Q: What does r2SCAN on HSE06 geometries give for the F–Mn complex (F_N–Mn_Ga) in GaN (charge +1, spin 5/2, about Cs symmetry, nucleus: Ga with 4 N at 1.92 to 1.96 Å, 3.12 Å from the atom with the most spin, mean of 2 alike) (remark: the isotropic part lacks core polarization; in a test radical the isotropic part was over 25% off the all-electron value)?
A: The A_iso(⁶⁹Ga) is 9.24 MHz and the axial hyperfine coupling constant b of ⁶⁹Ga (with A∥ = a + 2b) is 0.66 MHz.

Task: estimate the HSE06 hybrid DFT result for Ag on the Ga site in β-Ga2O3 (space group No. 12) (charge +1, spin 1/2, on the Ga site with 6 O at a mean 2.00 Å, about C1 symmetry, nucleus: Ga with 6 O at 1.91 to 2.13 Å, 1.95 Å from the atom with the most spin) (remark: the isotropic part lacks core polarization).
Answer: A_iso(⁶⁹Ga) -44.3 MHz and axial hyperfine coupling constant b of ⁶⁹Ga (with A∥ = a + 2b) 0.66 MHz